Simulation summary

| compound | system | theory | remark | result |
|---|---|---|---|---|
| amorphous SiO2 with 4.1 OH/nm² | band of the symmetric C-H stretch of CH3 bonded to O (3 modes per cell) at the reacting site after the step O-H* + Si(nPr)(OMe)3 → O-Si(OMe)3* + C3H8, 1.5 nm² supercell | r2SCAN+rVV10 | such values missed their lab check in r2SCAN+rVV10; one small patch, and a learned potential made the glass; the product may have lower forms | harmonic wavenumber of the band's lowest mode 3003 cm-1; harmonic wavenumber of the band's highest mode 3016 cm-1; harmonic wavenumber (as seen by a field normal to the surface) 3015 cm-1; harmonic wavenumber (as seen by a field parallel to the surface) 3006 cm-1 |
| bare Ir(111) | band of the symmetric C-H stretch of CH3 bonded to N (5 modes per cell) at the reacting site after the step Ti(NMe2)4 → Ti(NMe2)3* + NMe2*, 1.0 nm² cell | r2SCAN+rVV10 | such values missed their lab check in r2SCAN+rVV10; the product may have lower forms | harmonic wavenumber of the band's lowest mode 2905 cm-1; harmonic wavenumber of the band's highest mode 2937 cm-1 |
| fluorinated α-Al2O3(0001), with 15.3 bridging F per nm² | band of the antisymmetric Al-F stretch of F bonded to two Al (mixed with the Al-F stretch of F bonded to two Al; the higher in wavenumber of 2 such; 2 modes per cell), 1.4 nm² cell | r2SCAN+rVV10 | such values missed their lab check in r2SCAN+rVV10 | harmonic wavenumber of the band's lowest mode 572 cm-1; harmonic wavenumber of the band's highest mode 584 cm-1 |
| H–Si(100)(2×1) with one Si–H bond per dimer atom | band of the bend of CH bonded to two C (the 5th highest in wavenumber of 9 such; 2 modes per cell) at the reacting site after the step Si-H* + SiPh(OMe)3 → Si-SiPh(OMe)2* + MeOH, 1.2 nm² supercell | r2SCAN+rVV10 | the product may have lower forms | harmonic wavenumber of the band's lowest mode 993 cm-1; harmonic wavenumber of the band's highest mode 1009 cm-1 |